Computed values

gas-phase dissociation SiMe2(NMe2) → SiMe2 + NMe2 | B2GP-PLYP-D3(BJ)//ωB97X-D3(BJ) (remark: not checked against measurements) | bond dissociation energy at 0 K 2.96 eV
the gas-phase dissociation Zr(GeH3)Cl3 → Zr(GeH3)Cl2 + Cl | ωB97M-V//ωB97X-D3(BJ) (remark: not checked against measurements) | bond dissociation energy at 0 K 5.07 eV
ScOCl → ScCl + O (gas phase) | ωB97M-V//ωB97X-D3(BJ) (remark: not checked against measurements; a ground state's spin is unsure; spin-contaminated) | bond dissociation energy at 0 K 6.90 eV
gas-phase dissociation Rh(iPr-amd) → Rh + iPr-amd, iPr-amd: N,N'-diisopropylacetamidinato | ωB97M-V//ωB97X-D3(BJ) (remark: not checked against measurements; a ground state's spin is unsure; spin-contaminated; an atom's spin-orbit lowering may be too small) | bond dissociation energy at 0 K 3.15 eV